First-principles data

AgCu2SbSe4 [I-42m], neutral Sb antisite on the Se site, 32-atom simulation cell
functional: r2SCAN+SOC
D(E) averaged from about 0.4 eV below to about 0.4 eV above EF: 0.323 states/eV per atom

ordered AlP0.5As0.5 [P1], Si dopant on an As site (site 4 of 4), 1-in-8 replacement
functional: HSE06
computed largest eigenvalue gap in the neighborhood of the Fermi level: 1.705 eV
computed ε(lowest unoccupied) − ε(highest occupied): 0.000 eV

Mg2CdS2Se [Cmc21], Au substituting for Mg, 1 in 12
functional: r2SCANh
computed largest eigenvalue gap in the neighborhood of the Fermi level: 1.865 eV
computed ε(lowest unoccupied) − ε(highest occupied): 0.929 eV
M_tot per cell: 1 μ_B
largest single-site spin moment (m_max): 0.270 μ_B

ordered CdGa4P4Se0.5S0.5 [Pm]
functional: r2SCAN
reciprocal of the direction-averaged inverse hole effective mass: 0.247 m_0
energy relative to the composition-weighted average of CdGa4P4S and CdGa4P4Se in their R3m forms: 0.225 meV atom⁻¹

Ba6O5F [C2/m], (010) surface plane, 11.6 Å thin film
functional: r2SCAN
electron work function: 2.6 eV

Sc3RhIn3Sn2 [P-62m], (10-10) surface, 6.3 Å film
functional: rev-vdW-DF2
remark: doubtful: it includes the strain energy of another functional's geometry
surface energy: 0.9 J/m²

Sr6SeTe5 [C2/m], Cl dopant on a Te site (site 1 of 3), 1-in-15 replacement
functional: HSE06+SOC
remark: doubtful: the cells may be in different spin or electronic states, so their differences needn't come from the stated change
computed largest eigenvalue gap in the neighborhood of the Fermi level: 2.066 eV

pentavanadium octasulfide [C2/m], Ni dopant on a vanadium site (site 1 of 3), 1-in-10 replacement
functional: r2SCAN
remark: doubtful: it includes the strain energy of another functional's geometry
substitutional energy: 2.0 eV

Nb4Ru5Ni intermetallic [C2/m], (110) surface plane, 8.0 Å thin film
functional: PET-OMat-S (machine-learned potential)
surface energy: 2.5 J/m²

Fe6PtPdNi4 intermetallic [P4mm]
functional: HSE06
D(E) averaged from about 0.4 eV below to about 0.4 eV above EF: 0.409 states/eV per atom
spin polarization near EF: -47.04 %
largest single-site spin moment (m_max): 3.344 μ_B

MoRh4Pt4 intermetallic [I4/mmm], (100) surface plane, 8.2 Å thin film
functional: r2SCAN
electron work function: 5.2 eV

copper sulfate [P21/m]
functional: r2SCAN+D3(BJ)
remark: not the ground state
largest single-site spin moment (m_max): 0.671 μ_B
experimental value: CuSO4 (CuSO4 type, Pnma): ordered moment 0.8 μB (for Cu, neutron diffraction)

Ir4PtAl5 intermetallic [P4/mmm]
functional: PET-OMAD-S (machine-learned potential)
remark: doubtful: it relaxed to a cell whose proportions differ from the given one's by over 8%
lowest zone-center optical phonon frequency (negative if imaginary): 61.41 cm^-1

Sr4GeTeI2 [P2/m], neutral Ge antisite on the I site (site 1 of 2), 32-atom simulation cell
functional: LDA
remark: doubtful: the moment doesn't fit the electron count, so bands are partly filled on this k-mesh
M_tot per cell: 1.845 μ_B
largest single-site spin moment (m_max): 0.687 μ_B

strontium hafnate [Cmcm], Rb dopant on a Sr site (4-fold site), 1-in-8 replacement
functional: HSE06
remark: doubtful: it includes the strain energy of another functional's geometry
substitutional energy: 5.8 eV

ordered CaPd2Ge1.5Si0.5 [C222], Hf dopant on a Ca site, 1-in-6 replacement
functional: HSE06
D(E) averaged from about 0.4 eV below to about 0.4 eV above EF: 0.355 states/eV per atom